DFT results

According to r2SCAN meta-GGA, Ni$_{2}$Si (Pnma) (Co2Si-type structure, axes b < a < c, in shear on (010) along [001], other stresses relaxed) (remark: not checked against measurements) has an engineering shear strain at the peak stress of 17.5 %.

According to DFT (PBEsol), RuSi (Pm$\bar{3}$m) (in shear on (001) along [100], other stresses relaxed) (remark: not checked against measurements; in r2SCAN an instability sets in before the peak) has an engineering shear strain at the peak stress of 31.5 %.